Simulation summary

| compound | space group | method | remark | E_form [eV/atom] | experimental value |
|---|---|---|---|---|---|
| ZrTi2CuCd2 | #139 | DFT-PBEsol | - | -0.05 | - |
| MgCuP | P4/nmm | vdW-DF2 | - | -0.37 | - |
| SrHOCl | #186 | SCAN+rVV10 | - | -2.41 | - |
| TaMoSiC3 | #156 | DFT (LDA) | doubtful: it includes the strain energy of another functional's geometry | 0.23 | - |
| CaZrBi2 | #166 | DFT (LDA) | doubtful: it includes the strain energy of another functional's geometry | -0.63 | - |
| K4AuCl3 | #221 | DFT-PBEsol | - | -1.48 | - |
| SrAgAl6 | #123 | PET-OMat-S (machine-learned potential) | - | -0.15 | - |
| CaF2 | #225 | DFT-HSE06 | doubtful: it includes the strain energy of another functional's geometry | -4.08 | formation enthalpy = -1215 kJ/mol, or -4.198 eV/atom (298.15 K) |
| Hf2WN3 | #139 | DFT-PBEsol | - | -1.24 | - |
| β-MgAgSb | - | PBEsol+D3(BJ) | doubtful: it includes the strain energy of another functional's geometry | -0.21 | - |
| Ca2AgAl7 | #99 | PET-OMAD-S (machine-learned potential) | - | -0.24 | - |
| Mo3N2 | #166 | DFT (LDA) | - | -0.71 | - |
| Ti3C2 | P-3m1 | TM | - | -0.82 | - |
| TaMoGe2Si2 | #38 | mBEEF | - | -0.24 | - |
| Mg3ZnSe2Te2 | R3m | r²SCAN+SOC | - | -1.11 | - |
| CsRbCd2P2 | #99 | DFT-PBEsol | - | -0.35 | - |
| BaAg2GaGe | #107 | DFT (LDA) | - | -0.40 | - |
| ordered Sn0.25Si0.125Ge0.625 | #8 | PET-OMat-S (machine-learned potential) | - | 0.08 | - |
| BaSrPdZn | #160 | DFT-PBEsol | - | -0.42 | - |
| CdHg2ZnTe4 | #6 | r²SCAN+SOC | doubtful: it includes the strain energy of another functional's geometry | -0.37 | - |
| Pt2CuGa | #139 | r²SCAN+SOC | - | -0.49 | - |
| Hf3Ni2Cu | #123 | DFT-r2SCAN | - | -0.29 | - |
| CTGS (Ca3Ga3Si2TaO14) | - | r²SCAN+rVV10 | doubtful: it includes the strain energy of another functional's geometry | -2.98 | - |
| FrTlIBr | #10 | DFT-r2SCAN | - | -1.42 | - |